{"compound": "tantalum(IV) carbide", "space_group": "#225", "system": "in shear on (111) along [11-2], other stresses relaxed", "method": "r²SCAN", "remark": "past the first instability in r2SCAN", "d(Ta–C) of the most stretched bond at shear strain γ = 35% [Å]": 2.484, "d(Ta–C) of the most stretched bond at shear strain γ = 38.5% [Å]": 2.521, "d(Ta–C) of the most stretched bond at shear strain γ = 42% [Å]": 2.560, "d(Ta–C) of the most stretched bond at shear strain γ = 45.5% [Å]": 2.602, "d(Ta–C) of the most stretched bond at shear strain γ = 49% [Å]": 2.645, "d(Ta–C) of the most stretched bond at shear strain γ = 52.5% [Å]": 2.692}